Simulation summary

We ran r2SCAN+rVV10 on SOCl₂-adsorbed hydroxylated m-HfO₂ (1̄11) surface, 2.3 bridging and 2.3 terminal OH groups/nm² (coverage 0.76 per nm², intact) (remark: not checked against measurements; partly dissociated, with a bond stretched by over 18%; at best metastable, as a reacted form is lower in r2SCAN+rVV10) and found that its adsorption energy, defined as E(adsorbate/surface) − E(surface) − E(free adsorbate) is -1.54 eV.

When Al(C₂H₅)₃ on Al/Ni-terminated NiAl(110) with 12.8 preadsorbed Al atoms/nm² (0.94 nm² cell) is calculated with rev-vdW-DF2 (remark: this method missed its lab check on clean surfaces; an adsorbed state may be short-lived), the energy of adsorption (negative = exothermic) is -1.32 eV and the change in adsorption energy relative to the clean surface (positive = weaker binding) is -0.12 eV.

When PF₃ adsorbate on a hydroxylated α-Al₂O₃(0001) surface with a bridging OH coverage of 15.3 per nm² (coverage 0.73 per nm², intact) is calculated with rev-vdW-DF2//r2SCAN+rVV10 (remark: not checked against measurements), the adsorption energy, defined as E(adsorbate/surface) − E(surface) − E(free adsorbate) is -0.41 eV.

When TiCl4 adsorbed on TiN(111), with a full layer of O in the places of the next N (coverage 1.08 per nm², intact) is calculated with RPA@PBEsol//r2SCAN+rVV10 (remark: not checked against measurements; an idealized termination), the adsorption energy, defined as E(adsorbate/surface) − E(surface) − E(free adsorbate) is -0.41 eV.

We ran HSE06-D3//r2SCAN+rVV10 on dicobalt hexacarbonyl tert-butylacetylene adsorbed on α-quartz SiO2(0001) with 9.7 geminal silanols per nm² (coverage 0.70 per nm², intact) (remark: the same calculation in r2SCAN+rVV10 missed its lab check) and found that its adsorption energy, defined as E(adsorbate/surface) − E(surface) − E(free adsorbate) is -0.78 eV.

We ran r2SCAN+rVV10 on hexafluorobutadiene adsorbed on bare monoclinic ZrO2(-111) (coverage 0.75 per nm², intact) (remark: not checked against measurements; at best metastable, as a reacted form is lower in r2SCAN+rVV10) and found that its adsorption energy, defined as E(adsorbate/surface) − E(surface) − E(free adsorbate) is -1.93 eV.

We ran HSE06-D3//r2SCAN+rVV10 on SiF₄ on the Si(100)-(2×1):Cl surface, one Cl on every dimer atom (coverage 0.85 per nm², intact) (remark: not checked against measurements) and found that its adsorption energy, defined as E(adsorbate/surface) − E(surface) − E(free adsorbate) is -0.18 eV.

When HF on Mo(110) with 8.0 preadsorbed O atoms per nm² (1.12 nm² cell) is calculated with RPBE//rev-vdW-DF2 (remark: the same calculation in rev-vdW-DF2 missed its lab check on clean surfaces), the energy of adsorption (negative = exothermic) is -0.01 eV and the change in adsorption energy relative to the clean surface (positive = weaker binding) is 0.04 eV.

We ran optB88-vdW//rev-vdW-DF2 on CH₃Cl adsorbed on the Si-terminated NiSi₂(111) surface (remark: the same calculation in rev-vdW-DF2 missed its lab check) and found that its energy of adsorption (negative = exothermic) is -0.31 eV and its formation energy relative to CH₄(g), HCl(g) and H₂(g) is 0.52 eV.

When SiH₃ on clean C54-TiSi₂(001) (coverage 0.64 per nm², intact) is calculated with r2SCAN+rVV10 (remark: not checked against measurements; the thin slab distorts; the surface is metastable, as it has a lower form), the adsorption energy, defined as E(adsorbate/surface) − E(surface) − E(free adsorbate) is -2.95 eV.

When H₂Se/monolayer MoS₂, freestanding (coverage 0.72 per nm², intact) is calculated with RPBE-D3//r2SCAN+rVV10 (remark: not checked against measurements), the adsorption energy, defined as E(adsorbate/surface) − E(surface) − E(free adsorbate) is -0.22 eV.

We ran r2SCAN+rVV10 on Mo(C₆H₆)₂ adsorbed on Ru(0001) precovered with 1 ML H in fcc hollows (coverage 0.99 per nm², intact) (remark: not checked against measurements) and found that its adsorption energy, defined as E(adsorbate/surface) − E(surface) − E(free adsorbate) is -1.13 eV.